Calculations on As7 Bi1 Te12 (#6) with LC-ωPBE (remark: doubtful) yield a calculated smallest direct gap of 2.848 eV. Calculations on AgIrS2 (silver iridium sulfide) (#164) with DFT-LDA (remark: doubtful: it relaxed to a cell whose proportions differ from the given one's by over 8%) yield an electron effective mass of 0.23 m_e. Calculations on SrCu2SiS4 (P-42c) (at 4.5 GPa) with GGA-PBEsol yield a hole mass (harmonic mean over directions) of 1.221 m_e. With HSE03, we obtain for Ti3AlC2 (P63/mmc) a density of states within about 0.4 eV of the Fermi level of 0.244 states/eV per atom. Calculations on Mn2NiGe (manganese nickel germanide) (#123) with GGA-PBEsol yield an elastic constant C12 of 145.8 GPa, an elastic constant C13 of 127.2 GPa, an elastic constant C33 of 279.1 GPa, an elastic constant C44 of 117.5 GPa, a largest spin moment on one atom of 2.276 μB and a magnetocrystalline anisotropy (positive for an easy axis) of 0.156 meV/atom. With HSE06 hybrid DFT, we obtain for the Ti-Ta-Co-Ag compound TiTaCo3Ag (#160) (on the lattice of TiTaCo3Cu) a density of states within about 0.2 eV of the Fermi level of 0.614 states/eV per atom. With HSE06 hybrid DFT, we obtain for Ni1 O6 Se1 Sr1 (#149) a volume of 12.2 Å³/atom. Calculations on velikite (Cu2HgSnS4) with GGA-PBEsol yield a formation energy of -0.35 eV/atom. With r2SCAN-L, we obtain for SiGe (P-3m1) a volume of 21.3 Å³/atom. With optPBE-vdW, we obtain for the Ta-Co compound TaCo8 (#139) (no spin) (remark: doubtful: it includes the strain energy of another functional's geometry) an energy relative to the ferromagnetic start of 96.45 meV per Co atom. Calculations on a free-standing 2D crystal of PbI2 (lead iodide) (+1% biaxial strain in its plane) with GGA-PBEsol yield an electron effective mass of 0.26 m_e. With GGA-PBEsol, we obtain for Cu3Co4Si (copper cobalt silicide) (#139) a magnetic moment of 0.40 μB/atom.